Simulation summary

With r2SCAN, we obtain for TiNbAl2Ge2 (Amm2) a magnetization M of 0.00 μB per atom.
Calculations on MgSnSb₂ (I4₁/amd, tetragonal) with r²SCAN+rVV10 yield an E_f of -0.09 eV atom⁻¹.
Calculations on lanthanum titanium oxynitride (LaTiO₂N) (I2₁2₁2₁, orthorhombic) with r2SCAN yield a magnetization M of 0.00 μB per atom.
With r²SCAN+rVV10, we obtain for Y₂Te (I4/mmm, tetragonal) an average volume per atom of 27.3 Å^3/atom.
Calculations on Y3GaO6 (Cmc21) (temperature: 300, mass of: Ga, mass: 27.0) with Boltzmann equation in r²SCAN, with Ga's mass set to 27 yield a Tr(κph)/3 at T = 300 K from the phonon Boltzmann equation at the r2SCAN level, with one atomic species assigned a different mass of 5.71 W/(m·K), a maximum directional κL at 300 K from the r2SCAN phonon Boltzmann transport equation with one element's mass modified of 7.09 W/(m·K), a lattice thermal conductivity along the least conductive direction at 300 K (BTE, r2SCAN, one element's atomic mass modified) of 4.48 W/(m·K), a r2SCAN-BTE phonon thermal conductivity anisotropy factor (highest/lowest direction) at 300 K after changing the atomic mass of one element of 1.58, an orientationally averaged lattice thermal conductivity κl at 300 K with monoisotopic elements and mass substitution on one species (Peierls–Boltzmann equation, r2SCAN) of 5.71 W/(m·K) and a mean fractional linewidth ⟨Γ/ω⟩ at T = 300 K from the phonon BTE (r2SCAN, one element assigned a different mass) of 1.82 %.
With Boltzmann equation in r²SCAN+U, we obtain for Cu₃MgV₄O₁₄ (P1, triclinic) a wave-like tunneling fraction of the lattice thermal conductivity at 300 K from the Boltzmann transport equation with r2SCAN+U of 40.90 % and a r2SCAN+U average phonon linewidth-to-frequency ratio at 300 K of 5.1 %.
Calculations on Pr₃Nb₂N₆ (I4/mmm, tetragonal) with r2SCAN yield an E_f of -1.48 eV atom⁻¹.
With r2SCAN, we obtain for RbMn₂Te₄ (P2/m, monoclinic) (remark: the magnetic order is undecided) a magnetization M of 1.01 μB per atom.
With r²SCAN+U with independent particles and r²SCAN+U's gap, at long wavelengths, we obtain for beta-iron(II) molybdate an independent-particle birefringence Δn in the long-wavelength limit of 0.021 and an independent-particle refractive index in the long-wavelength limit of 2.21.
Calculations on Co₂Te₃O₈ (C2/c, monoclinic) with r²SCAN+U yield an average volume per atom of 14.7 Å^3/atom.
Calculations on the (1 0 0) HgSb₂ surface (I4₁22, tetragonal) with r²SCAN+rVV10 yield a vacuum work function of 4.49 eV.
With revTPSS, we obtain for LaFeB (P4/nmm, tetragonal) an average volume per atom of 17.9 Å^3/atom.